FeNiBr<sub>4</sub> (C2/m) by rev-vdW-DF2 => ⟨d⟩ from the Br site to its 3 NNs 2.571 angstrom